According to revPBE, the (11-20) facet of K2 Pt1 Si2 (space group No. 164) (8.6 Å film) (remark: doubtful: the gap is so narrow that the bands may be crossed or inverted) has a calculated smallest direct gap of 0.076 eV.
At the MACE-MPA-0 (machine-learned potential) level, the neutral silicon vacancy (V_Si) (site 4 of 5) in C1 Si5 (space group No. 12) (24-atom cell, C-rich) shows a formation energy of 1.8 eV.
At the DFT-r2SCAN level, C7 Si5 (space group No. 8) shows a mean distance from Si to its 3 nearest neighbours of 2.008 Å.
According to DFT (LDA), Mg3 Se6 Te2 Zn5 (space group No. 1) has a volume of 24 Å³/atom.
According to MS2, a mercury-for-aluminum substitution (Hg_Al) in ordered Al₀.₂₅In₀.₇₅P (space group No. 215) (1 in 4) (remark: doubtful: it includes the strain energy of another functional's geometry) has a substitution energy of 2.7 eV.
According to PBE0@PBE, zinc blende GaN has a calculated band gap of 3.7 eV. Experimentally, it has a band gap of 3.3 eV (cubic).
According to SevenNet-l3i5 (machine-learned potential), Al2 Ga1 In1 O8 Zn2 (space group No. 12) has a shear modulus (Hill average) of 77.47 GPa, a Young's modulus (Hill average) of 201.4 GPa, a highest zone-centre vibration of the computed cell of 654.2 cm⁻¹, an energy of mixing from ZnInAlO4 and ZnGaAlO4 in the Imma structure of 6.264 meV/atom, a Poisson's ratio (Hill average) of 0.300 and a longitudinal speed of sound in a polycrystal of 7.069 km/s.
According to DFT-PBEsol, Al2 As1 Ga1 In1 Sb3 (space group No. 6) has a mean distance from Sb to its 4 nearest neighbours of 2.683 Å and a mean distance from As to its 4 nearest neighbours of 2.574 Å.